cubic BAs (F-43m), (110) surface, 15.2 Å film | HSE03 | calculated Eg 0.8 eV; vs measured: BAs (cubic, F-43m): band gap = 2.1 eV (single crystal, (110) face, approximate, interior of cleaved surface, p-type, possible tip-induced band bending, scanning tunnelling spectroscopy)